Computed values

Sn on Nb's site in NbN in P-6m2 (rich limits set by the pure elements or spontaneous vacancies, ignoring other compounds) was studied in PBEsol on r²SCAN geometries (remark: not checked against measurements), where its heat of solution of bulk tin at the Nb-rich limit equals 5.00 eV and its heat of solution of bulk tin at the N-rich limit equals 2.34 eV.